Calculated properties

We ran HSE06 hybrid DFT on ZrTl<sub>4</sub>O<sub>4</sub> (P-1) and found that its computed smallest direct gap is 2.56 eV.

When the (110) surface plane of Be<sub>3</sub>Ni (Fm-3m) (no spin) is calculated with r2SCAN meta-GGA, the γ<sub>surf</sub> is 2.26 J m⁻².

We ran r²SCANh on TaTi<sub>2</sub>ScZn<sub>2</sub>O<sub>10</sub> (Pbcm) and found that its computed electronic band gap is 3.82 eV.

We ran r2SCAN meta-GGA on the (101) surface plane of La<sub>4</sub>O<sub>4</sub>SeS<sub>2</sub> (Amm2) and found that its γ<sub>surf</sub> is 0.72 J m⁻².

When ZrYN<sub>2</sub> (R-3m) is calculated with r2SCAN meta-GGA, the shear modulus is 151 GPa and the elastic modulus (E) is 367 GPa.

When AlGaSe<sub>3</sub> (C2/m) is calculated with rev-vdW-DF2, the average volume per atom is 23.7 Å3/atom.

We ran r2SCAN meta-GGA on GeSi<sub>2</sub>N<sub>4</sub> (P6<sub>3</sub>/m) and found that its formation enthalpy is -0.89 eV per atom.

We ran r²SCAN+rVV10 on Hg11Te12 (P-42m) and found that its average volume per atom is 34.2 Å3/atom.

We ran r2SCAN meta-GGA on Fe2(TeO3)3 (Pnma) and found that its E<sub>compound</sub> − E<sub>competing</sub> phases is 11 meV atom⁻¹.

When the (010) surface of TiPd5In4 (Cmmm) is calculated with r2SCAN meta-GGA, the WF is 4.52 eV.

We ran r²SCAN+rVV10 on AgNaP<sub>6</sub>O<sub>16</sub> (P1) and found that its density is 3.17 g/cc, its E<sub>compound</sub> − E<sub>competing</sub> phases is 14 meV atom⁻¹ and its cohesive energy is 5.06 eV per atom.

We ran r2SCAN meta-GGA on the (010) surface of monoclinic Ga2S3 (Cc) and found that its ionization potential (IP) is 6.32 eV.

We ran r²SCAN+U ΔSCF, scaled to measurement on ordered K<sub>1.2</sub>Li<sub>0.8</sub>BaMgH<sub>6</sub> (P1) and found that its predicted lowest Ce³⁺ 4f → 5d excitation energy is 1.87 eV.

When CoScGe (P-62m) is calculated with r2SCAN meta-GGA (remark: the magnetic order is undecided), the maximum magnetic moment on an individual atom is 1.51 Bohr magnetons, the saturation magnetisation μ_0M_s is 0.09 T, the spin polarization ratio at the Fermi energy (absolute value) is 1 % and the magnetic energy difference ΔE = E<sub>other</sub> − E<sub>FM</sub> (lowest-energy other order) is -35 meV per magnetic atom.

When Li<sub>2</sub>La<sub>6</sub>Y<sub>2</sub>Si<sub>6</sub>O<sub>26</sub> (P-1) is calculated with HSE06 hybrid DFT, the computed smallest direct gap is 5.08 eV and the computed electronic band gap E<sub>g</sub> with SOC included is 4.98 eV.

We ran r²SCAN+rVV10 on TiNb6Se13 (Pm) and found that its average volume per atom is 26.6 Å3/atom.